Crystal; System; Method; Remark; Result
interstitial Cl in amorphous In-Zn oxide (In:Zn = 1:3); at a site where it rests at charge -1 as a chloride ion, with Cl bonded to Zn at 2.51 Å, Zn at 2.53 Å, In at 2.71 Å, Zn at 2.75 Å, Fermi level at the conduction band minimum, against ½Cl2; HSE06 (relaxed in HSE06); "a learned potential made the glass; not checked against measurements; one site in one model"; formation energy at charge -1 -0.37 eV
C2 adsorbed on the Ru (10-15) facet; -; r2SCAN+rVV10//rev-vdW-DF2; the same calculation in rev-vdW-DF2 missed its lab check; reaction energy of formation from gaseous CH₄ and gaseous H₂ 2.09 eV